First-principles data

We ran DFT-r2SCAN on BaBeGe2Te6 in #1 and found that its density is 5.28 g/cm³, its energy above competing phases is 31 meV/atom and its cohesive energy is 3.25 eV/atom. When RbTbZnTe3 in #63 is calculated with DFT-r2SCAN, the energy given off on taking up O2 is 7.50 eV per molecule and the mass that the first step takes up as O2 is 2.3 %. We ran DFT-PBE on CoZnGa2 in #14 and found that its volume is 15.9 Å³ per atom. When EuAg2SnSe4 in #23 is calculated with r²SCAN+rVV10 (remark: the magnetic order is undecided), the largest atomic moment is 6.91 μB, the magnetisation is 0.00 T and the lead of parallel spins over the best other order is -2 meV per magnetic atom. We ran DFT-r2SCAN on RbMo2O6 in Cmmm and found that its density is 4.74 g/cm³, its energy above competing phases is 27 meV/atom, its cohesive energy is 5.39 eV/atom and its states at Fermi level is 0.14 per eV per atom. We ran r²SCAN+rVV10 on AgAuS in #15 and found that its density is 9.17 g/cm³ and its cohesive energy is 3.44 eV/atom. When AgAuS (petrovskaite) is measured, the density is 9.44 g/cm³ (X-ray density). When zinc-blende ZnTe is calculated with HSEsol, the formation energy is -0.58 eV per atom. Experiment gives it a formation enthalpy of -30 kcal/mol (298 K). When LaPtO3 in #14 is calculated with DFT-r2SCAN, the shear modulus is 47 GPa and the Young's modulus is 128 GPa. We ran DFT-r2SCAN on BaThO3 in #62 and found that its formation energy is -3.63 eV per atom. We ran DFT-r2SCAN on Cs2PdClF3 in Amm2 and found that its density is 4.21 g/cm³, its energy above competing phases is -11 meV/atom and its cohesive energy is 3.55 eV/atom. We ran r²SCAN+rVV10 on SrFe2Se4 in I4/m and found that its largest atomic moment is 3.27 μB, its magnetisation is 0.00 T and its lead of parallel spins over the best other order is -483 meV per magnetic atom. When Cu2SiTe3 in #20 is calculated with HSE06 with spin-orbit coupling, the excess of the least direct gap over the band gap by HSE06 with spin-orbit coupling is 0.02 eV and the narrowing of HSE06's band gap by spin-orbit coupling is 0.24 eV. When Mo3MnCo2B4 in Pmm2 is calculated with DFT-r2SCAN, the density is 8.45 g/cm³, the cohesive energy is 5.84 eV/atom and the states at Fermi level is 0.45 per eV per atom. We ran r²SCAN+rVV10 on SbAs3Se6 in #4 and found that its magnetic moment is 0.00 μB per atom. When PbFCl-type ZrOS is calculated with G₀W₀@r²SCAN, the least direct gap by G0W0 from r2SCAN is 1.85 eV and the excess of the least direct gap over the band gap by G0W0 from r2SCAN is 0.00 eV. We ran DFT-r2SCAN on Li4CoN2 in #25 and found that its computed band gap is 0.30 eV. We ran DFT-r2SCAN on NiMnVO5 in #15 and found that its volume is 11.7 Å³ per atom. We ran DFT-HSE06 on orthorhombic MnGeN2 and found that its computed least direct gap is 3.18 eV. We ran HSEsol on Li2BaSiSe4 in #121 and found that its computed band gap is 2.71 eV. Experimentally, it has a band gap of 2.47 eV (tetragonal). We ran DFT-r2SCAN on BaFeRhAs2 in #119 and found that its largest atomic moment is 2.83 μB, its magnetisation is 0.00 T, its size of the spin polarisation at Fermi level is 0.0 % and its lead of parallel spins over the best other order is -205 meV per magnetic atom. We ran DFT-PBE on BAsO3 in R3 and found that its volume is 15.7 Å³ per atom. When Li5Ca2Zr3N7 in #160 is calculated with DFT-PBEsol, the magnetic moment is 0.00 μB per atom. We ran DFT-r2SCAN on LaAu2Ge2 in #139 and found that its magnetic moment is 0.00 μB per atom. When FeWCl6 in #9 is calculated with r²SCAN+rVV10, the magnetic moment is 0.25 μB per atom. When NaAlTe2 in #122 is calculated with DFT-r2SCAN, the density is 3.74 g/cm³, the energy above competing phases is -6 meV/atom and the cohesive energy is 3.14 eV/atom. When ScAlSi in #63 is calculated with DFT-r2SCAN, the bulk modulus is 90 GPa. When Mn4Co11Ge5 in R-3m is calculated with DFT-r2SCAN, the formation energy is -0.23 eV per atom. We ran DFT-PBEsol on CsRhAuAs in P4/nmm and found that its logarithmic mean energy of the phonons that couple is 11.8 meV and its product of λ and the phonons' mean square energy is 54 meV². When TcF4 in #121 is calculated with DFT-HSE06, the computed band gap is 3.99 eV. We ran DFT-r2SCAN on BaB2O4 in #2 and found that its computed band gap is 5.50 eV. Measurements on BaB2O4 (β, R3c) find a band gap of 6.2 eV. We ran r²SCAN+U+rVV10 on MnTiI5 in #2 and found that its density is 4.94 g/cm³ and its energy above competing phases is 6 meV/atom. When GeSb3AsTe4 in P3m1 (substrate: InAs(111)) is calculated with r²SCAN+rVV10, the strain at the best simple match to InAs(111) is 2 %, the strain at the best match to InAs(111) that keeps its symmetry is 2 %, the strain at the best simple match to InAs(111) that keeps its symmetry is 2 % and the smallest cell that fits InAs(111) within 2% is 192 Å².